Simulation summary

[optB88-vdW//rev-vdW-DF2] Ir(111) with adsorbed CF2C(O)O (remark: the same calculation in rev-vdW-DF2 missed its lab check): formation energy referenced to gas-phase H2O, CH4, HF and H2 = 3.84 eV